O on As's site at the Ga core of the Frank partial of vacancy type in GaAs [F-43m] (Burgers vector 1/3⟨111⟩, line along ⟨110⟩, fault plane (111), lowest core structure found, one defect per 16.0 Å of line) was studied in DFT-r2SCAN (remark: this method missed its lab check in Si; includes the potential of a charged line, which depends on the cell), where its binding energy to the dislocation (positive if they attract, Fermi level 0.09 eV above the valence band) equals 0.94 eV and its binding energy to the dislocation (positive if they attract, Fermi level 0.85 eV above the valence band) equals 1.43 eV.
Na interstitial at the C-core Lomer dislocation in cubic carborundum [F-43m, #216] (Burgers vector 1/2⟨110⟩, line along ⟨110⟩, glide plane (001), core structure: 5/7 ring, one defect per 12.3 Å of line) was studied in DFT-r2SCAN (remark: this method missed its lab check in Si; the crystal between the cell's cores is strongly sheared), where its binding energy to the dislocation (positive if they attract, Fermi level 0.34 eV above the valence band) equals 4.91 eV and its binding energy to the dislocation (positive if they attract, Fermi level 1.66 eV above the valence band) equals 4.91 eV.